According to r²SCAN+SOC, MgNi6Ge6 (P6/mmm) (r2SCAN structure) has a ⟨v$_{F}$⟩ of 4.13 ×10⁵ m/s.
At the r2SCAN level, Nb2Be17 (R-3m) (r2SCAN structure) shows a ⟨v$_{F}$⟩ of 6.12 ×10⁵ m/s.
According to r²SCAN+SOC, Zr5Sn3C (P63/mcm) (r2SCAN structure) has a ⟨v$_{F}$⟩ of 3.04 ×10⁵ m/s.
At the PBEsol level, Ca3AuN (Pm-3m) (r2SCAN structure) shows a ⟨v$_{F}$⟩ of 4.80 ×10⁵ m/s.
At the PBEsol level, Zr$_{7}$P$_{4}$ (C2/m) (r2SCAN-optimized geometry with lattice parameters b < c < a) shows a ⟨v$_{F}$⟩ of 2.36 ×10⁵ m/s.
At the LAK level, YNiIn$_{2}$ (Cmcm) (structure optimized with r2SCAN, axes chosen so that b > c > a) shows a ⟨v$_{F}$⟩ of 5.63 ×10⁵ m/s.
According to PBEsol, LuOs2 (P63/mmc) (r2SCAN structure) has a ⟨v$_{F}$⟩ of 3.35 ×10⁵ m/s.
At the PBEsol level, Pd$_{3}$Te$_{2}$ (Cmcm) (structure optimized with r2SCAN, axes chosen so that b > c > a) shows a ⟨v$_{F}$⟩ of 5.75 ×10⁵ m/s.